First-principles data

r²SCAN predicts that trigonal In2CuAgNi2 (No. 156) has a density of states within about 0.2 eV of the Fermi energy of 0.464 states/eV per atom.